According to r2SCAN+D3(BJ), Sn₃S₅Se (P31m, no. 157) has a frequency of the lowest Γ-point optical mode (negative values denote imaginary frequencies) of 70.48 1/cm.
At the r2SCAN level, Ta5Ge (Cmmm) shows a frequency of the lowest Γ-point optical mode (negative values denote imaginary frequencies) of 53.37 1/cm.
According to PBEsol, Ba₂MgF₆ (I4/mmm, no. 139) (biaxially strained by +1.5% in the (001) plane) has a frequency of the lowest Γ-point optical mode (negative values denote imaginary frequencies) of 67.25 1/cm, an average ε_∞ of 2.547, a directionally averaged long-wavelength refractive index of 1.596 and an extraordinary minus ordinary refractive index of -0.017.
According to HSE06, BaAsO₃ (Fm-3m, no. 225) (remark: doubtful: two programs disagree under PBEsol) has a frequency of the lowest Γ-point optical mode (negative values denote imaginary frequencies) of -243.4 1/cm.
At the PBEsol level, CaPdAgZn (R3m) shows a frequency of the lowest Γ-point optical mode (negative values denote imaginary frequencies) of 75.71 1/cm, a phonon-induced electrical resistivity parallel to the basal plane at 300 K of 6.728 micro-ohm cm, a 300 K lattice-scattering resistivity along c of 17.40 micro-ohm cm, an electron-phonon coupling constant λ of 0.309 and an electronic mean free path at T = 300 K of 13.42 nm.
According to HSE06, VTaP2 (P-3m1) has a frequency of the lowest Γ-point optical mode (negative values denote imaginary frequencies) of 205.9 1/cm.
According to SevenNet-l3i5 (machine-learned potential), In2Al2GaN4As (Imm2) has a frequency of the lowest Γ-point optical mode (negative values denote imaginary frequencies) of 73.39 1/cm.
According to PBEsol, orthorhombic tridymite (silicon dioxide) (C222₁, no. 20) (uniaxial [100] strain of +1.6%) has a frequency of the lowest Γ-point optical mode (negative values denote imaginary frequencies) of 34.10 1/cm.
At the MACE-MPA-0 (machine-learned potential) level, Mg2Zn2SeTe3 (P-4m2) shows a frequency of the lowest Γ-point optical mode (negative values denote imaginary frequencies) of 43.65 1/cm.
According to MACE-MPA-0 (machine-learned potential), Sr₂Ca₂Ru₄SiGe₃ (I4mm, no. 107) (biaxially strained by +2.4% in the (001) plane) has a frequency of the lowest Γ-point optical mode (negative values denote imaginary frequencies) of 83.63 1/cm.
At the PET-OMAD-S (machine-learned potential) level, Na₂Li₂BaP₂ (R-3m, no. 166) shows a frequency of the lowest Γ-point optical mode (negative values denote imaginary frequencies) of 81.98 1/cm.
According to BEEF-vdW, HfRhAu₂ (P4/mmm, no. 123) has a frequency of the lowest Γ-point optical mode (negative values denote imaginary frequencies) of 68.20 1/cm.
According to PBEsol, Fe₇Al₂ (P-3m1, no. 164) (biaxially strained by +1.2% in the (0001) plane) has a frequency of the lowest Γ-point optical mode (negative values denote imaginary frequencies) of 130.1 1/cm.
According to HSE12, Ag2Cu3Al2 (C2/m) has a frequency of the lowest Γ-point optical mode (negative values denote imaginary frequencies) of 71.49 1/cm.
According to HSE06, Ni2AgSn (P63/mmc) has a frequency of the lowest Γ-point optical mode (negative values denote imaginary frequencies) of 69.61 1/cm.
At the r2SCAN level, Sc₃Ni₂Zn (P4/mmm, no. 123) (biaxially strained by -2.4% in the (100) plane) shows a frequency of the lowest Γ-point optical mode (negative values denote imaginary frequencies) of 91.55 1/cm.